Simulation summary

SiO2(101) surface (α-cristobalite) bearing 4.9 OH/nm² as single silanols, reaction Ru(chd)(CO)3 → Ru(chd)(CO)2* + CO (neutral ligand's displacement; chd = 1,3-cyclohexadiene), 1.63 nm² slab cell by r2SCAN+rVV10 (remark: not checked against measurements) => adsorption energy before reaction (negative if bound) -0.65 eV, reaction energy (from the separated reactants to the separated products) 0.92 eV, reaction energy (from the separated reactants to the separated products, at the best site found) 0.74 eV, reaction energy (from the separated reactants to the adsorbed products, before desorption) 0.73 eV, desorption energy of the gaseous product 0.19 eV
Si(111) with a single hydrogen atom chemisorbed on each first-layer silicon atom, etch step (*Si)2Si(OH)2 + H2O(g) → (*Si)Si(OH)3 + *SiH (H2O breaking the Si-Si back bond; once the site has reacted with 1 H2O), periodic slab with a lateral area of 1.15 nm² by HSE06-D3(BJ)//r2SCAN+rVV10 with a CCSD(T) cluster correction (remark: not checked against measurements) => adsorption energy before reaction (negative if bound) -0.42 eV, reaction energy (from the separated reactants to the product) -0.72 eV